Si(100)-(2×1):Br with one Br on each dimer atom, etch step (*Si)2(*SiBr)SiBr + F(g) → (*Si)2SiBrF + *SiBr• (F• breaking the Si-Si dimer bond), surface unit cell of 1.18 nm² by HSE06-D3(BJ)//r2SCAN+rVV10 (remark: not checked against measurements) => adsorption energy before reaction (negative if bound) -0.57 eV, reaction energy (from the separated reactants to the product, at the best site found) -3.44 eV
α-cristobalite SiO2(101) slab with 4.9 single Si–OH groups per square nanometer of surface, reaction O-SnBr3* + H2O → O-SnBr2(OH)* + HBr (co-reactant's ligand exchange; following O-H* + SnBr4 → O-SnBr3* + HBr; the grafted Sn is bonded to one O of the surface), 1.63 nm² surface cell by HSE06-D3(BJ)//r2SCAN+rVV10 with a CCSD(T) cluster correction (remark: not checked against measurements) => adsorption energy before reaction (negative if bound) -0.87 eV, reaction energy (from the separated reactants to the separated products) 0.56 eV, reaction energy (from the separated reactants to the adsorbed products, before desorption) 0.16 eV, desorption energy of the gaseous product 0.40 eV
H-terminated Ge(110), reaction CH3(g) + H* → CH4(g) (abstraction by a radical) at a surface Ge atom, surface cell area 1.36 nm² by HSE06-D3(BJ)//r2SCAN+rVV10 with a ωB97M-V cluster correction (remark: not checked against measurements) => adsorption energy before reaction (negative if bound) -0.12 eV, reaction energy (from the separated reactants to the separated products) -1.61 eV, reaction energy (from the separated reactants to the adsorbed products, before desorption) -1.72 eV, desorption energy of the gaseous product 0.11 eV
pristine amorphous Al2O3 surface, ligand transfer O* + COCl2 → O-COCl* + Cl*, which hands Cl to a top Al atom (originally bonded to 3 O), surface unit cell of 1.11 nm² by HSE06-D3(BJ)//r2SCAN+rVV10 (remark: not checked against measurements; one patch of a glass that a learned potential made) => adsorption energy before reaction (negative if bound) -1.65 eV, reaction energy (from the separated reactants to the product, at the best site found) -3.02 eV
β-Si3N4(10-10) with 4.5 NH2 and 4.5 NH per nm², etch step (*N)3Si(NH2) + HCl(g) → (*N)3SiCl + NH3(g) (HCl replacing NH2), 1.32 nm² cell by r2SCAN+rVV10 (remark: not checked against measurements; a proton is already shared or passed in the adsorbed state) => adsorption energy before reaction (negative if bound) -1.52 eV